DFT results

| Compound | Symmetry | Case | Theory | Result |
|---|---|---|---|---|
| Hg2WO4 | C2/c | - | DD-RSH-CAM | calculated width of the largest electronic gap close to EF 3.097 eV; calculated HOMO-LUMO energy gap ΔEHL 3.097 eV |
| Pb2CdSnTe4 | R3m | neutral cadmium-on-tellurium antisite (Cd_{Te}) (next to 3 Cd and 3 Pb), 32-atom cell, from the pure elements | GGA-PBEsol | formation enthalpy 1.69 eV |
| ZrPtSe2Te2 | P-3m1 | - | r2SCAN+rVV10 | cell parameter a 3.890 Å; lattice constant c 12.07 Å |
| Sc2S3 | Fddd | palladium on the scandium site (Pd_{Sc}) (site 1 of 2), 1 in 16 | AM05 | M_tot per cell 0.989 μ_B; maximum site-projected spin moment 0.362 μ_B |
| CdZn4O5(100) surface | I-4 | 14.7 Å film | r2SCAN+D4 | E_vac − E_VBM 6.04 eV |
| CdHg2S3 | I-4m2 | neutral sulfur monovacancy (V_{S}) (next to 2 Cd and 2 Hg), 30-atom cell | r2SCANh | calculated width of the largest electronic gap close to EF 1.555 eV; calculated HOMO-LUMO energy gap ΔEHL 1.555 eV |
| In5NP4 | I-4 | neutral indium monovacancy (V_{In}) (next to 1 N), 30-atom cell | r2SCAN+rVV10 | M_tot per cell 0.962 μ_B; maximum site-projected spin moment 0.096 μ_B |
| InGa2TeSe2 | P3m1 | Bi substituting for Te (site 2 of 2), 1 in 8 | PET-OMat-S+D3(BJ) (machine-learned potential) | energy of substitution 1.30 eV |
| SiGeBi2Te6 | P31m | - | r2SCAN+D3(BJ) | formation enthalpy -0.20 eV atom⁻¹ |
| BaLaAlS4 | P21/m | tin on the aluminum site (Sn_{Al}), 1 in 4 | r2SCAN+D3(BJ) | M_tot per cell 1 μ_B; maximum site-projected spin moment 0.182 μ_B |
| CaMg2Al2N4 | Cm | - | r2SCAN meta-GGA | cell parameter a 11.29 Å; lattice parameter b 3.264 Å; lattice constant c 8.027 Å; conventional unit cell angle β 133.3 deg |
| MnFe4Ni5 | P4/m | (110) surface, 11.7 Å film | r2SCAN meta-GGA | density of states N(E) averaged over approximately EF ± 0.2 eV 0.599 states/eV per atom; spin polarization P close to the Fermi level -52.19 %; maximum site-projected spin moment 3.668 μ_B |
| Cs2CuMnI3Cl3 | Fmm2 | - | HSE06 hybrid DFT | calculated Eg 0.97 eV |
| PtPd2Cu9 | P4/mmm | neutral platinum monovacancy (V_{Pt}), 48-atom cell | r2SCAN+SOC | density of states N(E) averaged over approximately EF ± 0.4 eV 0.365 states/eV per atom |
| T′-La4Ni3O8 | - | - | SCAN+rVV10 | density of states N(E) averaged over approximately EF ± 0.4 eV 0.229 states/eV per atom |
| NaCrSe2 | R3m | chlorine on the selenium site (Cl_{Se}) (site 2 of 2), 1 in 14 | TASK | M_tot per cell 22 μ_B; maximum site-projected spin moment 3.647 μ_B |